Computed values

Task: estimate the DFT (LDA) result for tetragonal SrCoSO2 (P4/mmm).
Answer: theoretical density 5.277 g cm⁻³, average nearest-neighbour interatomic distance 2.149 Å, cell length a 3.863 Å, lattice constant c 4.442 Å and average nearest-neighbor distance at the 4-coordinate Co site 1.931 Å

Task: estimate the PBE+D3(BJ) result for trigonal ordered GaSe0.5S0.5 (P-3m1).
Answer: theoretical density 4.530 g cm⁻³, average nearest-neighbour interatomic distance 2.408 Å, cell length a 3.680 Å, lattice constant c 15.66 Å and average nearest-neighbor distance at the 4-coordinate Ga site 2.418 Å

Task: estimate the DFT-PBEsol result for nickelskutterudite (NiAs3) (Im-3).
Answer: theoretical density 6.591 g cm⁻³, average nearest-neighbour interatomic distance 2.368 Å, cell length a 8.298 Å and average nearest-neighbor distance at the 4-coordinate As site 2.452 Å
As measured, NiAs3 (Im-3) has a density of 6.43 g/cm³ (skutterudite) and a = 8.33 Å (skutterudite, 298 K).

Q: What does DFT-PBEsol give for trigonal TiO2 (P3_221)?
A: The theoretical density is 2.241 g cm⁻³, the average nearest-neighbour interatomic distance is 1.810 Å, the cell length a is 5.715 Å, the lattice constant c is 6.279 Å and the average nearest-neighbor distance at the 4-coordinate Ti site is 1.810 Å.
When TiO2 (phase not stated) is measured, the density is 4.25 g/cm³ (theoretical density).

Task: estimate the DFT-PBEsol result for trigonal Nb2TiO6 (P-3m1).
Answer: theoretical density 6.198 g cm⁻³, average nearest-neighbour interatomic distance 2.074 Å, cell length a 3.505 Å, lattice constant c 8.304 Å and average nearest-neighbor distance at the 8-coordinate Nb site 2.121 Å

Q: What does DFT-PBEsol give for cubic NbRu2Ti (Fm-3m)?
A: The theoretical density is 9.619 g cm⁻³, the average nearest-neighbour interatomic distance is 2.679 Å, the cell length a is 6.187 Å and the average nearest-neighbor distance at the 8-coordinate Ti site is 2.679 Å.

Q: What does DFT-PBE give for WC-type VN (P-6m2)?
A: The theoretical density is 6.254 g cm⁻³, the average nearest-neighbour interatomic distance is 2.064 Å, the cell length a is 2.742 Å, the lattice constant c is 2.648 Å and the minimum distance from V to any other atom is 2.064 Å.
In experiments on VN (phase not stated), the density is 6.13 g/cm³ (cubic).

Q: What does DFT-PBE give for monoclinic Li2AgBr3 (C2/m)?
A: The theoretical density is 4.434 g cm⁻³, the average nearest-neighbour interatomic distance is 2.781 Å, the cell length a is 6.929 Å, the cell length b is 11.99 Å, the lattice constant c is 6.921 Å and the angle between the a and c axes of the conventional cell is 109.6 degrees.

Task: estimate the DFT (r2SCAN) result for orthorhombic CsCuCl2 (Cmcm).
Answer: theoretical density 4.109 g cm⁻³, average nearest-neighbour interatomic distance 2.571 Å, cell length a 4.132 Å, cell length b 18.07 Å, lattice constant c 5.789 Å and average nearest-neighbor distance at the 5-coordinate Cu site 2.587 Å

Task: estimate the DFT-PBE result for cubic In2O (Pn-3m) (remark: doubtful).
Answer: theoretical density 6.012 g cm⁻³
In the lab, In2O (phase not stated) shows a density of 6.99 g/cm³.

Q: What does PBE+D3(BJ) give for trigonal ReMoSe4 (P-3m1)?
A: The theoretical density is 8.517 g cm⁻³, the average nearest-neighbour interatomic distance is 2.522 Å, the cell length a is 3.266 Å, the lattice constant c is 25.24 Å and the average nearest-neighbor distance at the 6-coordinate Re site is 2.523 Å.

Q: What does rVV10 give for sudovikovite (PtSe2)?
A: The theoretical density is 8.972 g cm⁻³, the average nearest-neighbour interatomic distance is 2.572 Å, the cell length a is 3.828 Å, the lattice constant c is 5.150 Å and the average nearest-neighbor distance at the 6-coordinate Pt site is 2.572 Å.
Measurements on PtSe2 (P-3m1) find a density of 9.53 g/cm³ and a = 3.724, c = 5.062 Å (trigonal, C6).

Task: estimate the DFT-PBE result for MgCd2Zn2Te5 (R3m).
Answer: theoretical density 5.099 g cm⁻³, average nearest-neighbour interatomic distance 2.752 Å, cell length a 4.536 Å, lattice constant c 55.81 Å and average nearest-neighbor distance at the 4-coordinate Te site 2.784 Å

Task: estimate the DFT-PBEsol result for rhombohedral Cd5ZnTe6 (R3).
Answer: theoretical density 5.825 g cm⁻³, average nearest-neighbour interatomic distance 2.735 Å, cell length a 7.850 Å, lattice constant c 22.32 Å and average nearest-neighbor distance at the 4-coordinate Te site 2.782 Å

Q: What does DFT-PBEsol give for monoclinic ZrSi5C5Sn (Cm)?
A: The theoretical density is 4.242 g cm⁻³, the average nearest-neighbour interatomic distance is 1.919 Å, the cell length a is 11.27 Å, the cell length b is 3.138 Å, the lattice constant c is 10.23 Å and the angle between the a and c axes of the conventional cell is 117.3 degrees.

Q: What does DFT-PBEsol give for monoclinic B5AlP4As2 (Cm)?
A: The theoretical density is 3.624 g cm⁻³, the average nearest-neighbour interatomic distance is 2.012 Å, the cell length a is 5.845 Å, the cell length b is 10.12 Å, the lattice constant c is 5.824 Å and the angle between the a and c axes of the conventional cell is 109.2 degrees.